First-principles data

DFT (r2SCAN) predicts that CuSeF [Pmn21] has an EFG V$_{zz}$ (Cu) of 1.32 ×10²¹ V/m², an asymmetry parameter of the electric field gradient at Cu of 0.95, a magnitude of the Cu quadrupole coupling constant of 7.02 MHz, a highest nuclear quadrupole resonance frequency of copper of 4.01 MHz, an EFG V$_{zz}$ (Se) of -29.6 ×10²¹ V/m² and an asymmetry parameter of the electric field gradient at Se of 0.48. r2SCAN+rVV10 gives monoclinic Cu2 Mg1 Te3 [P2$_{1}$/m] an EFG V$_{zz}$ (Mg) of -0.64 ×10²¹ V/m², an asymmetry parameter of the electric field gradient at Mg of 0.95, a magnitude of the Mg quadrupole coupling constant of 3.09 MHz and a highest nuclear quadrupole resonance frequency of magnesium of 0.823 MHz. DFT (r2SCAN) gives tetragonal Ac1 Nb1 O4 [I4$_{1}$/a] an EFG V$_{zz}$ (Ac) of -14.7 ×10²¹ V/m², an asymmetry parameter of the electric field gradient at Ac of 0.00, an EFG V$_{zz}$ (Nb) of 6.55 ×10²¹ V/m², an asymmetry parameter of the electric field gradient at Nb of 0.00, a magnitude of the Nb quadrupole coupling constant of 50.7 MHz and a highest nuclear quadrupole resonance frequency of niobium of 8.44 MHz. DFT (r2SCAN) gives tetragonal Cu1 Mg1 Pt2 [P4/mmm] an EFG V$_{zz}$ (Mg) of -0.77 ×10²¹ V/m², an asymmetry parameter of the electric field gradient at Mg of 0.00, a magnitude of the Mg quadrupole coupling constant of 3.70 MHz, a highest nuclear quadrupole resonance frequency of magnesium of 1.11 MHz, an EFG V$_{zz}$ (Cu) of -1.70 ×10²¹ V/m² and an asymmetry parameter of the electric field gradient at Cu of 0.00.